Simulation summary

* AgPd2S3 in P-3m1, No. 164: DFT-r2SCAN mean Bader charge (Ag) 0.43 e, mean Bader charge (Pd) 0.40 e, mean Bader charge (S) -0.41 e
* Cs2BiPuO6 in Fm-3m, No. 225: r2SCAN+U mean Bader charge (Cs) 0.85 e, mean Bader charge (Bi) 2.01 e, mean Bader charge (Pu) 2.72 e, mean Bader charge (O) -1.07 e
* ScZr3C2S2 in P3m1, No. 156: DFT-r2SCAN mean Bader charge (Sc) 1.70 e, mean Bader charge (Zr) 1.85 e, mean Bader charge (C) -2.21 e, mean Bader charge (S) -1.41 e
* Y2Fe3Al9 in C2/c, No. 15: DFT-r2SCAN mean Bader charge (Y) 1.49 e, mean Bader charge (Fe) -2.59 e, mean Bader charge (Al) 0.53 e
* AlCrUO6 in P-31c, No. 163: r2SCAN+U mean Bader charge (Al) 2.59 e, mean Bader charge (Cr) 1.91 e, mean Bader charge (U) 3.11 e, mean Bader charge (O) -1.27 e
* Mg8Ga3Ge2 in Cmmm, No. 65: DFT-r2SCAN mean Bader charge (Mg) 1.52 e, mean Bader charge (Ga) -2.09 e, mean Bader charge (Ge) -2.93 e
* Ti4NbIr in C2/m, No. 12: DFT-r2SCAN mean Bader charge (Ti) 0.87 e, mean Bader charge (Nb) -0.70 e, mean Bader charge (Ir) -2.79 e
* Na2BeH4 in Pnma, No. 62: DFT-r2SCAN mean Bader charge (Na) 0.86 e, mean Bader charge (Be) 1.60 e, mean Bader charge (H) -0.83 e
* KEu(NH2)3 in P21/c: DFT-r2SCAN mean Bader charge (K) 0.82 e, mean Bader charge (Eu) 1.61 e, mean Bader charge (N) -1.39 e, mean Bader charge (H) 0.29 e
* BaCaCdSb2 in Cmc21: r2SCAN+rVV10 mean Bader charge (Ba) 1.32 e, mean Bader charge (Ca) 1.40 e, mean Bader charge (Cd) 0.11 e, mean Bader charge (Sb) -1.42 e
* La3AgSn3 in C2/m, No. 12: DFT-r2SCAN mean Bader charge (La) 1.36 e, mean Bader charge (Ag) -0.65 e, mean Bader charge (Sn) -1.14 e
* fluorite-type praseodymium dihydride: DFT-r2SCAN mean Bader charge (Pr) 1.61 e, mean Bader charge (H) -0.80 e
* Bi2SbSe4 in C2/m, No. 12: r2SCAN+rVV10 mean Bader charge (Bi) 1.03 e, mean Bader charge (Sb) 0.84 e, mean Bader charge (Se) -0.73 e
* W2Mo in C2/m, No. 12: DFT-r2SCAN mean Bader charge (W) -0.05 e, mean Bader charge (Mo) 0.10 e
* Au5Ga2Sb2 in P-1, No. 2: DFT-r2SCAN mean Bader charge (Au) -0.48 e, mean Bader charge (Ga) 0.71 e, mean Bader charge (Sb) 0.48 e
* NiGa2S4 in C2: DFT-r2SCAN mean Bader charge (Ni) 0.84 e, mean Bader charge (Ga) 1.31 e, mean Bader charge (S) -0.86 e
* EuPtSi in P213, No. 198: DFT-r2SCAN mean Bader charge (Eu) 1.38 e, mean Bader charge (Pt) -2.23 e, mean Bader charge (Si) 0.84 e
* CsGeAsTe3 in P21/m, No. 11: r2SCAN+rVV10 mean Bader charge (Cs) 0.76 e, mean Bader charge (Ge) 0.30 e, mean Bader charge (As) 0.31 e, mean Bader charge (Te) -0.46 e
* MgPd7 in Fm-3m, No. 225: DFT-r2SCAN mean Bader charge (Mg) 1.63 e, mean Bader charge (Pd) -0.23 e
* SrCa8Bi6 in R-3: r2SCAN+rVV10 mean Bader charge (Sr) 1.39 e, mean Bader charge (Ca) 1.39 e, mean Bader charge (Bi) -2.08 e
* CuCdF5 in P-1, No. 2: DFT-r2SCAN mean Bader charge (Cu) 1.78 e, mean Bader charge (Cd) 1.58 e, mean Bader charge (F) -0.67 e
* Ta3Al3B in Fd-3m: DFT-r2SCAN mean Bader charge (Ta) 0.82 e, mean Bader charge (Al) -0.22 e, mean Bader charge (B) -1.80 e
* Y2NiIrAl4 in Amm2: DFT-r2SCAN mean Bader charge (Y) 1.64 e, mean Bader charge (Ni) -3.06 e, mean Bader charge (Ir) -4.35 e, mean Bader charge (Al) 1.03 e
* VCo6Si in P4/mmm, No. 123: DFT-r2SCAN mean Bader charge (V) 1.05 e, mean Bader charge (Co) -0.20 e, mean Bader charge (Si) 0.15 e